Simulation summary

Within BEEF-vdW, the point defect Nb_Ti in V2Ti2O7 (C2/m, #12) (1 in 6) is found to have a net spin moment of the cell of 13 μB and a largest spin moment on one atom of 2.058 μB.

Within r²SCAN+rVV10, the point defect Cr_Ga (site 1 of 2) in gamma-gallium selenide (R3m, #160) (1 in 14) is found to have a net spin moment of the cell of 3 μB and a largest spin moment on one atom of 3.182 μB.

Within optB88-vdW, the neutral point defect Va_As (next to 2 Al, 1 Ga and 1 In) in In3Ga2Al3As8 (P222, #16) (32-atom cell) (remark: doubtful) is found to have a net spin moment of the cell of 0.261 μB and a largest spin moment on one atom of 0.053 μB.

Within DFT (r2SCAN), the neutral point defect Va_Br (site 1 of 2) in Cs2NbSBr5 (I4mm, #107) (36-atom cell) is found to have a net spin moment of the cell of 1 μB and a largest spin moment on one atom of 0.474 μB.

Within DFT (r2SCAN), the neutral point defect Va_Rb (10-fold site) in Rb3NiF7 (P4/mbm, #127) (44-atom cell) is found to have a net spin moment of the cell of 1 μB and a largest spin moment on one atom of 0.295 μB.

Within optB88-vdW, the point defect S_I (4-fold site) in barium iodide (P31m, #157) (1 in 18) is found to have a net spin moment of the cell of 0.997 μB and a largest spin moment on one atom of 0.354 μB.

The neutral point defect Va_Ag (5-fold site) in Ag2CuPO4 (P1, #1) (32-atom cell) was studied in DFT-PBEsol, where its net spin moment of the cell equals 0.986 μB and its largest spin moment on one atom equals 0.235 μB.

Zr substituting for La in LaSc3O6 (R3) (1 in 4) was studied in DFT (r2SCAN), where its net spin moment of the cell equals 1 μB and its largest spin moment on one atom equals 0.302 μB.

Within r²SCAN+rVV10, the point defect Cl_O (next to 6 Ba) in Ba3NiO4 (R-3c, #167) (1 in 16) is found to have a net spin moment of the cell of 7 μB.

Within hybrid DFT (HSE06), the point defect Ru_Ni in LaNiO3 (R-3c, #167) (12.5% Ru) is found to have a net spin moment of the cell of 12 μB and a largest spin moment on one atom of 1.840 μB.

Within DFT-PBEsol, the neutral point defect Va_Si (site 1 of 2) in BaSr2Mn2Si4O14 (C2, #5) (46-atom cell) is found to have a net spin moment of the cell of 12 μB and a largest spin moment on one atom of 2.512 μB.

The point defect Fe_Mn in FrRbMnF5 (Pmmm, #47) (1 in 4) was studied in r²SCAN+rVV10, where its net spin moment of the cell equals 1 μB and its largest spin moment on one atom equals 4.121 μB.

Ir substituting for Co in Ca2CoNiN2 (Pmmm) (1 in 4) was studied in DFT (r2SCAN) (remark: doubtful), where its net spin moment of the cell equals 3.837 μB.

Within r²SCAN+D3(BJ), the point defect Cu_Al (site 2 of 2) in strontium dialuminate (C2/c, #15) (1 in 16) is found to have a net spin moment of the cell of 2 μB and a largest spin moment on one atom of 0.988 μB.

The neutral point defect H_i in MnGeCl4 (C2/m, #12) (36-atom cell) was studied in DFT (LDA), where its net spin moment of the cell equals 29 μB and its largest spin moment on one atom equals 4.702 μB.

Within DFT-PBEsol, Ga substituting for Si (site 2 of 2) in ZrTiPt2Si2 (P-4m2) (1 in 8) (remark: doubtful: the moment doesn't fit the electron count, so bands are partly filled on this k-mesh) is found to have a net spin moment of the cell of 0.663 μB and a largest spin moment on one atom of 0.148 μB.